Computed values

crystal & space group & functional & remark & InSbS–InBiS mixing energy (C2/m endmembers as reference) [meV atom⁻¹] \\
\hline
In$_2$BiSbS$_2$ & Cm, #8 & rev-vdW-DF2 & doubtful: it includes the strain energy of another functional's geometry & 0.418 \\
In4BiSb3S4 & P1 & DFT (LDA) & doubtful: it includes the strain energy of another functional's geometry & -0.267 \\